DFT results

Calculations on the 24 In atoms in amorphous InGaZnO4 generated with a cooling rate of 270 K/ps (defect-free quenched configuration #1) with r2SCAN (remark: such values missed their lab check, which had only other elements; a learned potential made the glass) yield a mean abs(C_Q) of In-115 over all sites of 197 MHz, a site-averaged magnitude of the ¹¹⁵In NMR quadrupolar coupling C_Q (11 sites with 5 O in the first coordination shell) of 205 MHz and a site-averaged magnitude of the ¹¹⁵In NMR quadrupolar coupling C_Q (12 sites with 6 O in the first coordination shell) of 190 MHz.